| Compound | Space group | Theory | Computed band gap [eV] |
|---|---|---|---|
| orthorhombic perovskite NbSrO$_{3}$ | - | r²SCAN | 0.00 |
| Sr2GdRuO6 | P21/c | r²SCAN | 1.08 |
| rhombohedral Al$_{4}$Ni$_{2}$Mn | R-3m, #166 | r²SCAN | 0.00 |
| tetragonal ordered Zr$_{0.75}$Ti$_{0.25}$O$_{2}$ | I-42m, #121 | r²SCAN | 3.88 |
| tetragonal Ca$_{11}$Si$_{4}$O$_{18}$S | I4/mmm, #139 | r²SCAN | 4.18 |
| Sr7CaPt2O12 | R32 | r²SCAN | 2.74 |
| tetragonal La$_{2}$GeMoO$_{8}$ | I-4, #82 | r²SCAN | 2.85 |
| tetragonal ZnCdMg$_{2}$O$_{4}$ | I-42m, #121 | r²SCAN | 1.91 |